Formula; Symmetry; System; Method; Distance between Nb and its nearest neighbor S in the 0 charge state [Å]; Displacement of Nb from the lattice site in charge state 0 [Å]
zinc-blende ZnS; F-43m; Nb on Zn's site; HSE06; 2.41; 0.28